DFT results

Task: estimate the harmonic transition-state theory on RPBE//rev-vdW-DF2 result for the elementary step cyclo[C(CHCH3)CHCH(O)CHCH]* + O* -> cyclo[C(CCH3)CHCH(O)CHCH]* + OH* on the Ru(10-11) surface (remark: a lower path, on which other bonds change too, may exist).
Answer: log10 of the site-normalized forward rate constant in s⁻¹ at unit coverages, 200 °C -1.5, log10 of the site-normalized forward rate constant in s⁻¹ at unit coverages, 300 °C 1.1, log10 of the site-normalized forward rate constant in s⁻¹ at unit coverages, 400 °C 2.9 and log10 of the reverse reaction rate per site in s⁻¹ at unit coverages and 300 °C 3.9